| compound | symmetry | system | theory | remark | result |
|---|---|---|---|---|---|
| Pd4As (1 0 1) | No. 114 | 7.6 Å film | TM | - | density of states within about 0.2 eV of the Fermi energy 0.614 states/eV per atom |
| ordered Mg0.25Zn0.75S0.25Se0.75 (11-20) | No. 156 | 4.0 Å film | r2SCAN | - | E_vac − E_VBM 6.46 eV |
| ordered TiFe2Al0.5Ga0.5 | No. 51 | - | LDA (VWN) | - | density of states within about 0.4 eV of the Fermi energy 1.058 states/eV per atom; spin polarisation of the electronic states near the Fermi level -25.88 %; highest spin magnetic moment among all atomic sites 0.601 μ_B |
| Pd9Sn2Bi | No. 123 | neutral Sn-on-Pd antisite defect (SnPd) (site 3 of 4), 24-atom cell | r2SCAN | - | density of states within about 0.4 eV of the Fermi energy 0.512 states/eV per atom |
| Cs2PtHgBr6 | I4/mmm | (100) surface, 7.8 Å film | r2SCAN | - | E_vac − E_VBM 5.90 eV |
| Fe2Al (0001) | No. 164 | 7.6 Å film | LDA | - | work function Φ 4.28 eV |
| CaY3Ag4 | No. 123 | neutral Ca vacancy defect (VCa), 32-atom cell, from the pure elements | PBEsol | - | defect formation energy 2.29 eV |
| TaRuCo | No. 194 | neutral Ta vacancy defect (VTa), 36-atom cell | PBEsol | - | density of states within about 0.4 eV of the Fermi energy 0.961 states/eV per atom; spin polarisation of the electronic states near the Fermi level -6.79 %; total magnetization of the cell 2.447 μ_B; highest spin magnetic moment among all atomic sites 0.933 μ_B |
| Sc2SbSe | R-3m | - | PBEsol | - | θD from the mean sound velocity 342.3 K |
| MgCd2O3 | No. 36 | substitutional Ag impurity at the Cd site (AgCd), 1 in 12 | PBEsol | - | lattice constant a 10.54 Å; lattice parameter b 6.141 Å; unit-cell parameter c 5.340 Å; avg. dopant–NN distance (4 neighbors) 2.235 Å; atomic volume change ΔΩ/Ω0 -0.770 % |
| RuSeTe (0 1 0) | No. 14 | 12.3 Å film | HSE06 | - | theoretical energy gap 0.82 eV |
| Ti2VSi2 (1 0 0) | No. 127 | 9.6 Å film | r2SCAN | - | total magnetic moment per atom 0.41 μ_B/atom |
| Pb3Cd3S5Se | P1 | neutral S vacancy (site 4 of 5), 24-atom cell, from the pure elements | PBEsol | - | defect formation energy 2.13 eV |
| GdAg2 (0 0 1) | No. 139 | 13.9 Å film | HSE06 | doubtful: it includes the strain energy of another functional's geometry | specific surface energy 1.11 J/m2 |
| calcium metavanadate | No. 12 | substitutional Se impurity at the O site (Se_{O}) (site 1 of 3), 1 in 36 | LDA | doubtful: it includes the strain energy of another functional's geometry | energy of substitution 3.65 eV |
| Ba2Pt3 (1 1 0) | No. 64 | 9.7 Å film | PET-OMAD-S (machine-learned potential) | - | specific surface energy 0.90 J/m2 |